Calculated properties

PrOBr (praseodymium oxide bromide) (P4/nmm, No. 129) / r2SCAN shifted to the HSE06 gap / static index of refraction (electronic only) 2.04 / electronic contribution to the dielectric constant 4.15 / n at 589 nm 2.08 / Δn (long-wavelength limit) 0.065 / birefringence Δn at 589 nm 0.068 / Vd 35
C2H10BGa (P2_12_12_1, No. 19) / HSE06 hybrid DFT / calculated bandgap energy 6.62 eV
Sr6Bi3O2 (I4/mmm, No. 139) / r2SCAN+rVV10 / formation energy per atom -1.78 eV/atom
EuCu4Al8 (I4/mmm) / r2SCAN meta-GGA / net magnetization 0.00 μB per atom
BiZnO3 (P-1, No. 2) / r2SCAN meta-GGA / cell volume per atom 12.5 Å3/atom
double perovskite NaLa2IrO6 / r2SCAN meta-GGA / bandgap pressure coefficient αP -1.4 meV/GPa / calculated dE_g/d ln V 0.16 eV / calculated derivative of the smallest direct gap with respect to ln V 0.40 eV / logarithmic derivative of the magnetic moment with respect to volume 0.17 / bulk modulus under hydrostatic loading 114 GPa
Nb6RuIr5 (C2/m, No. 12) / r2SCAN meta-GGA / average partial charge on niobium by Bader partitioning 1.20 e / average partial charge on ruthenium by Bader partitioning -0.80 e / average partial charge on iridium by Bader partitioning -1.28 e
BaPd4Ga8 (I4/mmm) / r2SCAN meta-GGA / lightness in the CIE L*a*b* color space 83 / a* value -2 / b* (CIELAB color) 2 / CIE 1976 a,b chroma 3
C10H7Br5O2 (Cc) / r2SCAN+rVV10 / VB1–VB2 splitting 0.00 eV
C16H15N5O (P-1, No. 2) / r2SCAN+rVV10 / electron band mass 19.00 m₀
CdBiSb (P3m1, No. 156) / r2SCAN+rVV10 / 4d orbital population per Cd atom (occupied states) 10 / occupied Cd 4d band centre relative to EF -9.17 eV / 6s orbital population per Bi atom (occupied states) 1.9 / occupied Bi 6s band centre relative to EF -11.16 eV / 6p orbital population per Bi atom (occupied states) 3.3 / occupied Bi 6p band centre relative to EF -2.93 eV
Pd5Au2Te (I4/mmm, No. 139) / r2SCAN meta-GGA / imaginary part of the interband dielectric function at 3 eV 10 / imaginary part of the interband dielectric function at 5 eV 5.3
PdCu2Au (I4/mmm) / r2SCAN meta-GGA / lightness in the CIE L*a*b* color space 82 / a* value 1 / b* (CIELAB color) 5 / CIE 1976 a,b chroma 5
Na2(IO3)(OH) (Pmn2_1, No. 31) / r2SCAN meta-GGA / mh* along c 3.1 m₀ / effective hole mass parallel to b 3.5 m₀ / effective hole mass parallel to a 13 m₀
Sr3CoTaO7 (Aea2) / r2SCAN+U / effective hole mass parallel to a 0.62 m₀ / effective hole mass parallel to b 0.63 m₀
K3Mg2PdF9 (P-3m1, No. 164) / r2SCAN meta-GGA / energy above hull (E_hull) 15 meV per atom / cohesive energy 4.28 eV/atom / density 3.62 g/cc
Sc8IrAg2 (C2/m) / r2SCAN meta-GGA / electric field gradient Vzz at Ag -9.02 ×10²¹ V/m² / EFG asymmetry (Ag) 0.37
Mg12PdIn3 (P4/mmm, No. 123) / r2SCAN meta-GGA / Pd-4d N(EF) per eV per Pd atom 0.12 / In-5s N(EF) per eV per In atom 0.057 / In-5p N(EF) per eV per In atom 0.68
BaY5Zn6 (Cmmm, No. 65) / r2SCAN meta-GGA / ħω_p (intraband, unscreened) 2.98 eV / minimum unscreened plasma energy over polarizations 2.65 eV / lowest plasmon energy 12.07 eV / plasmonic quality factor −ε1/ε2 at 633 nm 0.01 / solar absorptance at zero transmittance 45 % / visible light transmittance of a 10 nm film 27 %
TlCoZrSe3 (P2_1/m, No. 11) / r2SCAN+rVV10 / energy above hull (E_hull) 5 meV per atom / cohesive energy 4.53 eV/atom / density 6.70 g/cc / heat of formation with spin-orbit effects included -0.937 eV/atom
TiIr2Zn (Fm-3m, No. 225) / r2SCAN meta-GGA / imaginary part of the interband dielectric function at 3 eV 32 / imaginary part of the interband dielectric function at 5 eV 12
Ag7In4Ga (C2/m, No. 12) / r2SCAN meta-GGA / average partial charge on silver by Bader partitioning -0.21 e / average partial charge on indium by Bader partitioning 0.33 e / average partial charge on gallium by Bader partitioning 0.16 e
MnH2Se2O8 (P2_1/c, No. 14) / r2SCAN+U / K0 27 GPa
K2SrPuO4 (P2/m) / r2SCAN meta-GGA / calculated smallest valence-to-conduction band separation at the same k-point 1.48 eV / calculated band-gap energy (incl. SOC) 1.17 eV
Ti3TaMn8 (P3m1, No. 156) / r2SCAN meta-GGA / Ta-projected spin moment magnitude from a calculation with spin-orbit coupling 0.26 μB
Zn2In2S5 (P63mc) / r2SCAN+rVV10 / ab-plane effective electron mass 0.20 m₀ / conduction-band effective mass along c 0.18 m₀
Cs4Zr3Se14 (C2/c, No. 15) / r2SCAN+rVV10 / electron band mass 1.50 m₀
La2RhSi (Amm2, No. 38) / r2SCAN meta-GGA / ρλ product along the least favorable axis 30.4 ×10⁻¹⁶ Ω m²
Ca2InAlO5 (Cmc2_1, No. 36) / r2SCAN meta-GGA / electron band mass 0.39 m₀
Rh3Pt4 (Immm, No. 71) / r2SCAN meta-GGA / imaginary part of the interband dielectric function at 3 eV 13 / imaginary part of the interband dielectric function at 5 eV 4.3
BaCuO2 (barium cuprate) (P6_3/mmc, No. 194) / r2SCAN meta-GGA / energy above hull (E_hull) 179 meV per atom / cohesive energy 4.59 eV/atom / density 4.41 g/cc
Li4NiWO6 (C2, No. 5) / r2SCAN+U / energy above hull (E_hull) 21 meV per atom / density 5.67 g/cc